ReNb2ZrS8 (P3m1, no. 156), -1.6% equibiaxial strain in (0001) by PBEsol+DMFT → largest screened d-shell local moment in the paramagnetic phase 0.266 Bohr magnetons, largest instantaneous d-shell moment m_inst 1.695 Bohr magnetons, quasiparticle mass enhancement 1.127